DFT results

## tetragonal ordered Cd$_{0.8}$Zn$_{0.2}$Se$_{0.2}$Te$_{0.8}$ (No. 119)
r²SCAN results
remark: without LO-TO splitting
highest optical phonon frequency at Γ: 182 cm-1

## Ba3SrAu2O4Cl2 (Cm)
PBEsol results
remark: without LO-TO splitting
highest optical phonon frequency at Γ: 592 cm-1

## tetragonal NiAg$_{8}$ (No. 139)
PBEsol results
remark: without LO-TO splitting
highest optical phonon frequency at Γ: 176 cm-1

## trigonal CaAg$_{2}$Te$_{2}$ (No. 164)
PBEsol results
remark: without LO-TO splitting
highest optical phonon frequency at Γ: 175 cm-1

## hexagonal TiAg$_{2}$ (No. 191)
r²SCAN results
remark: without LO-TO splitting
highest optical phonon frequency at Γ: 189 cm-1

## monoclinic LiTcCl$_{6}$ (No. 12)
rVV10 results
remark: without LO-TO splitting
highest optical phonon frequency at Γ: 350 cm-1

## full-Heusler MnCo$_{2}$Ge, -4.5% (001) biaxial strain
PET-OMat-S (machine-learned potential) results
remark: without LO-TO splitting
highest optical phonon frequency at Γ: 278 cm-1

## monoclinic NaGaAs (No. 12)
LDA results
remark: without LO-TO splitting
highest optical phonon frequency at Γ: 269 cm-1